crystal  symmetry  system  functional  result  lab value
Ba$_{2}$LuO$_{3}$Br  P4/nmm  -  DD-r2SCANH  calculated direct band gap 5.976 eV  -
Sr2PtO4  Cmmm  on the lattice of Ca2PtO4  DD-r2SCANH  calculated direct band gap 3.702 eV  -
Sc2In2YN5  R3m  -  HSE06  calculated direct band gap 2.836 eV; harmonic average of the effective mass of holes over crystal directions 0.411 m_e  -
ZnGaAlS$_{2}$O$_{2}$  C2  -2% biaxial strain in the (001) plane  HSE06  calculated direct band gap 2.786 eV; elastic strain energy 7.318 meV per atom; average in-plane stress (tensile positive) -3.618 GPa  -
Mg$_{6}$HgS$_{6}$Se  R3m  -  PBEsol  calculated direct band gap 1.218 eV  -
B3 CaO  -  -  r2SCANh  calculated direct band gap 5.062 eV  CaO (NaCl structure, Fm-3m): smallest direct gap = 6.88 eV (2 K, at X)
La$_{2}$SSe$_{2}$  Immm  -  PBEsol  calculated direct band gap 1.464 eV  -
Al$_{5}$As$_{2}$P$_{3}$  R3m  -  PBEsol  calculated direct band gap 2.146 eV  -
CuCd$_{2}$GaTe$_{4}$  I-42m  -  rSCAN  calculated direct band gap 0.754 eV  -
GaAl$_{6}$P$_{4}$As$_{3}$  R3m  -  SCAN  calculated direct band gap 1.953 eV  -
Sr2Se3  I41md  -  HSE06  calculated direct band gap 1.291 eV; harmonic average of the effective mass of holes over crystal directions 0.827 m_e  -
ScInN2  P4/nmm  -  M06-SX  calculated direct band gap 1.986 eV  -